Computed values

HfNbPd, (100) film, about 8 Å thick (on the ordered crystal's own axes), with Ni for the outermost Pd
functional: GGA-PBEsol
work function: 3.67 eV